## Al(CH3)I adsorbed on η2-CuAl(001) terminated by Al and Cu (axes b < c < a)
rev-vdW-DF2 results
net Bader charge on the adsorbate: -0.01 e
work function change on adsorption (one adsorbate per 1.23 nm²): 0.20 eV
highest harmonic wavenumber of the adsorbate: 3012 cm-1